rev-vdW-DF2 gives Pb4S2SeTe in Pm (remark: doubtful) a hole mass (harmonic mean over directions) of 0.362 m_e.
PBEsol predicts that Pt3Zn3Sn2 in Pmm2 (-2% biaxial strain in the (010) plane) (remark: doubtful) has an energy relative to the unstrained cell of 7.229 meV/atom.
PBE+SOC gives MoIr in No. 166 ((0001) in-plane biaxial strain of +4.5%, no out-of-plane cell relaxation) a density of states within about 0.2 eV of the Fermi level of 0.894 states/eV per atom and a mean Fermi velocity of 5.438 10⁵ m/s.
PBE gives PdNiGeSi in Pm (+4.5% biaxial strain in the (001) plane, other dimensions held) a density of states within about 0.2 eV of the Fermi level of 0.276 states/eV per atom, an energy relative to the unstrained cell of 49.46 meV/atom and a mean in-plane stress, positive in tension of 10.63 GPa.